Co-Ni-Zn compound CoNi2Zn4 in I4/mmm, tetragonal / r²SCAN (remark: The state that began with all its spins parallel has lost its moments, and lies 22 meV per spin above this order in r2SCAN, which is far less than parallel spins do in the model. So its spins don't follow the model, and none of these values can be relied on) / mean field temperature: 204 K / Curie Weiss temperature: -275 K / magnon bandwidth: 217 meV / fastest magnon speed: 150 km/s
calcium europium titanium nitride CaEuTi2N4 in Pmm2, orthorhombic / r2SCAN+U / mean field temperature: 36 K / Curie Weiss temperature: 36 K / magnon bandwidth: 5.0 meV / spin wave stiffness: 9.3 meV Å² / exchange stiffness: 0.24 pJ/m
FeIn2SbO7 in Imma, orthorhombic / r²SCAN / mean field temperature: 192 K / Curie Weiss temperature: -169 K / magnon bandwidth: 22 meV / fastest magnon speed: 11 km/s
C2H8Cl3MnN in P21/c / r²SCAN / mean field temperature: 110 K / Curie Weiss temperature: -113 K / magnon bandwidth: 11 meV / fastest magnon speed: 5.5 km/s / slowest magnon speed: 0.07 km/s
Ba-Sc-Sn compound BaScSn in P4/nmm, tetragonal / r²SCAN / mean field temperature: 564 K / Curie Weiss temperature: 514 K
Li3Fe(CO3)(PO4) in P21/m / r2SCAN+U / mean field temperature: 9.4 K
Sc-Ti-Al compound ScTi2Al in Cmcm, orthorhombic / r²SCAN / mean field temperature: 469 K
magnesium manganese chromium oxide MgMn3CrO8 in C2/m, monoclinic / r²SCAN / mean field temperature: 210 K / Curie Weiss temperature: -128 K
Sr2CuRuO6 in I4/m / r²SCAN / mean field temperature: 108 K / Curie Weiss temperature: 42 K